Computed values

tetragonal gadolinium copper oxide (Gd4Cu2O) in I4/mmm by r²SCAN (remark: the crystal is unstable) -> energy released on reaction with solid magnesium 0.45 eV per Mg atom